Simulation summary

compound & symmetry & theory & cell volume per atom [A^3/atom] \\
\hline
ZnYAsO & No. 166 & r2SCAN+D3(BJ)-ATM & 17.2 \\
IrNi2Pd3 & Amm2 & PET-OMat-S (machine-learned potential) & 13.8 \\
BiAuCaSe₃ & No. 11 & PET-OMAD-S (machine-learned potential) & 24.6 \\
RuCrMo₂N₄ & No. 156 & r2SCAN meta-GGA & 9.5 \\